| Crystal | Space group | System | Functional | Result |
|---|---|---|---|---|
| Co₅Fe₇Y | Imm2, orthorhombic | - | r²SCAN | mean atoms-in-molecules (AIM) charge on Y 1.68 e; mean atoms-in-molecules (AIM) charge on Fe 0.05 e; mean atoms-in-molecules (AIM) charge on Co -0.40 e |
| Ir₂Ba₅O₁₀ | C222₁, orthorhombic | 193Ir Mössbauer resonance | r²SCAN | Ir Mössbauer isomer shift with respect to iridium metal 0.09 mm/s |
| NpRb₂O₂Cl₄ | C2/m, monoclinic | - | r²SCAN+rVV10 | conduction-band effective mass 7.00 m_0 |
| SnGa₂Sr₃Si | Imm2, orthorhombic | - | r²SCAN | number of 4s electrons per gallium atom in filled states 1.2; occupied Ga 4s band centre relative to E_F -6.91 eV; number of 4p electrons per gallium atom in filled states 2.6; occupied Ga 4p band centre relative to E_F -2.75 eV; number of 5s electrons per tin atom in filled states 1.4; occupied Sn 5s band centre relative to E_F -7.40 eV |